Simulation summary

Formula; Space group; Case; Method; Outward displacement from the ideal bulk position [Å]; in-plane shift Δr∥ from the bulk lattice site [Å]; Bader charge [e]; Nearest Zr–C separation [Å]
ZrC; Fm-3m; (100) surface, 16.5 Å slab, relaxed in the 1×1 cell, cut between atomic planes 2.36 Å apart, with Zr and C outermost on both sides, for the Zr atom 0.06 Å below the outermost atom; r2SCAN; -0.09; 0.00; 1.96; 2.253